Calculated properties

Rb4AlIn2GaAs4O2 [P1] by SOGGA (remark: doubtful: it includes the strain energy of another functional's geometry) => formation energy per atom -0.81 eV atom⁻¹
NiPt7Al4 [Pm, #6] by PET-OMat-S (machine-learned potential) => formation energy per atom -0.83 eV atom⁻¹
HfZr5Fe8In2 [C2/m] by DFT-r2SCAN => formation energy per atom 0.06 eV atom⁻¹
Ta3W2Mo [P3m1] by DFT-HSE06 (remark: doubtful: it includes the strain energy of another functional's geometry) => formation energy per atom -0.07 eV atom⁻¹
AuAg3 [C2/m, #12] by SOGGA (remark: doubtful: it includes the strain energy of another functional's geometry) => formation energy per atom -0.02 eV atom⁻¹
CaAl2Si2-type BaMg2As2 [P-3m1] by DFT-r2SCAN => formation energy per atom -1.16 eV atom⁻¹
CrP4 [C2/c, #15] by vdW-DF2 (remark: doubtful: it includes the strain energy of another functional's geometry) => formation energy per atom -0.06 eV atom⁻¹
Pd4Ag3 [I4/mmm, #139] by DFT-HSE06 (remark: doubtful: it includes the strain energy of another functional's geometry) => formation energy per atom -0.09 eV atom⁻¹
BaAu2GaAl [I-4m2, #119] by DFT-PBEsol => formation energy per atom -0.60 eV atom⁻¹
Nb6Mn5Ru [Immm, #71] by MS-B86bl (remark: doubtful: it includes the strain energy of another functional's geometry) => formation energy per atom -0.18 eV atom⁻¹
Ge2Si7C3 [Cm, #8] by r²SCAN-L (remark: doubtful: it includes the strain energy of another functional's geometry) => formation energy per atom 0.26 eV atom⁻¹
SnSi5C6 [R3, #146] by PBEsol+D3(BJ) (remark: doubtful: it includes the strain energy of another functional's geometry) => formation energy per atom -0.07 eV atom⁻¹
ZrTaC2 [P4/nmm, #129] by DFT-PBEsol => formation energy per atom -0.81 eV atom⁻¹
SrAuP [I41md, #109] by SG4 (remark: doubtful: it includes the strain energy of another functional's geometry) => formation energy per atom -0.86 eV atom⁻¹
Hf2ZrTaSe8 [Pm, #6] by r²SCAN+D3(BJ) => formation energy per atom -1.38 eV atom⁻¹
PtAu4Ag [Cmc21, #36] by DFT-r2SCAN => formation energy per atom -0.01 eV atom⁻¹